Q: What does rev-vdW-DF2 give for MoCl4 (g) + 4 Al(CH3)3 (g) = Mo (s) + 4 Al(CH3)2Cl (g) + 2 C2H6 (g) (remark: this method missed its lab check, putting depositions too far uphill)?
A: The ΔE_elec of reaction is -5.56 eV, the thermodynamic driving force as ΔG of reaction at 200 °C, each gas at 1 bar is -5.63 eV, the thermodynamic driving force as ΔG of reaction at 300 °C, each gas at 1 bar is -5.68 eV and the thermodynamic driving force as ΔG of reaction at 400 °C, each gas at 1 bar is -5.73 eV.

Task: estimate the optB88-vdW//rev-vdW-DF2 result for the reaction between 1 mol of RuF5 gas and 5/6 mol of (CH3)3CNH2 gas giving 1 mol of solid Ru, 5/6 mol of CH3CCH gas, 5/6 mol of HCN gas and 5 mol of HF gas (remark: this method missed its lab check, putting depositions too far uphill).
Answer: ΔE_elec of reaction 0.37 eV, thermodynamic driving force as ΔG of reaction at 200 °C, each gas at 1 bar -3.20 eV, thermodynamic driving force as ΔG of reaction at 300 °C, each gas at 1 bar -3.88 eV and thermodynamic driving force as ΔG of reaction at 400 °C, each gas at 1 bar -4.55 eV

Task: estimate the optB88-vdW//rev-vdW-DF2 result for the reaction AlH3(N(CH3)3)(g) + 1/2 [RhCl(CO)2]2(g) → Rh(s) + AlCl(g) + N(CH3)3(g) + 2 CO(g) + 3/2 H2(g) (remark: this method missed its lab check, putting depositions too far uphill).
Answer: ΔE_elec of reaction 2.05 eV, thermodynamic driving force as ΔG of reaction at 200 °C, each gas at 1 bar -0.76 eV, thermodynamic driving force as ΔG of reaction at 300 °C, each gas at 1 bar -1.29 eV and thermodynamic driving force as ΔG of reaction at 400 °C, each gas at 1 bar -1.83 eV

Q: What does optB88-vdW//rev-vdW-DF2 give for the reaction Ir(acac)(CO)2(g) → Ir(s) + 2 CH2CO(g) + 1/2 C2H2(g) + 2 CO(g) + H2(g) (acac: acetylacetonate) (remark: this method missed its lab check, putting depositions too far uphill)?
A: The ΔE_elec of reaction is 5.72 eV, the thermodynamic driving force as ΔG of reaction at 200 °C, each gas at 1 bar is 1.87 eV, the thermodynamic driving force as ΔG of reaction at 300 °C, each gas at 1 bar is 1.19 eV and the thermodynamic driving force as ΔG of reaction at 400 °C, each gas at 1 bar is 0.51 eV.